Computed values

| crystal | case | method | result |
|---|---|---|---|
| transition structure for formation of RhF(CO)<sub>2</sub> and SiClF<sub>3</sub> via gas-phase ligand exchange of RhCl(CO)<sub>2</sub> with SiF<sub>4</sub> | singlet path, step 1 of 2 | ωB97X-D3(BJ) | distance between the Rh and Cl atoms whose bond is broken in the reaction 2.33 angstrom; bond order (Mayer) of the Rh–Cl bond broken on going from reactants to products 0.54; distance between the Si and F atoms whose bond is broken in the reaction 1.73 angstrom; bond order (Mayer) of the Si–F bond broken on going from reactants to products 0.76; Rh–F distance (bond formed in the reaction) 2.09 angstrom; Mayer bond order (MBO) of the Rh–F bond created during the reaction 0.22 |
| the gas-phase ligand exchange Rh(EtCp)(cod) + AlCl3 → Rh(cod)Cl + Al(EtCp)Cl2 | cod: 1,5-cyclooctadiene | ωB97X-D3(BJ) | newly formed Rh–Cl bond distance in product 1 2.27 angstrom; MBO(Rh–Cl) for the new bond in the first product 0.83; Hirshfeld stockholder charge on the first product's rhodium atom 0.36 e; interatomic distance R(Al-C) of the newly created bond in the second product 2.18 angstrom; Mayer bond order between the newly bonded Al and C atoms in the second product 2.16; Hirshfeld atomic charge of Al in the second reaction product 0.45 e |
| pre-reaction complex of the gas-phase ligand exchange RhCl(CO)<sub>2</sub> + GeH<sub>4</sub> → RhH(CO)<sub>2</sub> + GeH<sub>3</sub>Cl | singlet | ωB97X-D3(BJ) | distance between the Rh and Cl atoms whose bond is broken in the reaction 2.31 angstrom; bond order (Mayer) of the Rh–Cl bond broken on going from reactants to products 0.75; distance between the Ge and H atoms whose bond is broken in the reaction 1.67 angstrom; bond order (Mayer) of the Ge–H bond broken on going from reactants to products 0.52; Rh–H distance (bond formed in the reaction) 1.70 angstrom; Mayer bond order (MBO) of the Rh–H bond created during the reaction 0.43 |
| gas-phase Cp protonolysis CpRh(CH2=CHCH=CH2) + HCl → Rh(CH<sub>2</sub>CHCHCH<sub>2</sub>)Cl + CpH | - | ωB97X-D3(BJ) | newly formed Rh–Cl bond distance in product 1 2.24 angstrom; MBO(Rh–Cl) for the new bond in the first product 0.85; Hirshfeld stockholder charge on the first product's rhodium atom 0.33 e; interatomic distance R(H-C) of the newly created bond in the second product 1.11 angstrom; Mayer bond order between the newly bonded H and C atoms in the second product 0.92 |